Calculated properties

r²SCAN gives Co3Rh2Ru2 [Cm] a total magnetic moment per atom of 1.0 μ_B/atom.
r²SCAN predicts that ErO2Rb(11-20) [R-3m] (t_film = 3.4 Å) (remark: doubtful: the cell isn't fully relaxed) has a total magnetic moment per atom of 0.8 μ_B/atom.